Computed values

- ordered In0.25Ga0.75Te0.5Se0.5 (#8), 2D sheet, layer count 1: MS0 (remark: doubtful) ionisation energy 5.36 eV
- Rb2RuI6 (Fm-3m), (111) surface, 12.7 Å film: HISS ionisation energy 6.36 eV
- BiScO4 (0 0 1) (#13), thickness t = 5.3 Å: HISS ionisation energy 8.83 eV
- ScNbO4 (C2/m), (110) surface, 11.1 Å film: r2SCAN ionisation energy 7.26 eV
- Sr3SiO (1 0 0) (#62), thickness t = 10.6 Å: PBEsol ionisation energy 1.88 eV
- ordered Cd0.8Zn0.2Se0.4Te0.6 (0 1 0) (#44), thickness t = 6.6 Å: BEEF-vdW ionisation energy 5.48 eV
- Ca2SrTe3 (0 0 1) (#71), thickness t = 20.4 Å: HSE12+SOC ionisation energy 4.91 eV
- gallium orthotantalate (0 0 1) (#12), thickness t = 6.4 Å: r2SCAN ionisation energy 7.20 eV
- magnesium metagermanate ilmenite (10-11), thickness t = 12.3 Å: HSE06 ionisation energy 7.06 eV
- magnesium germanium nitride (1 1 0) (#122), thickness t = 5.0 Å: rMS-RPBEl ionisation energy 4.92 eV
- ordered AlP0.4Sb0.6 (11-20) (#160), thickness t = 4.2 Å: rMS-RPBEl ionisation energy 5.52 eV
- Al2Ga2NP3 (11-20) (#156), thickness t = 9.2 Å: HSE12 ionisation energy 5.99 eV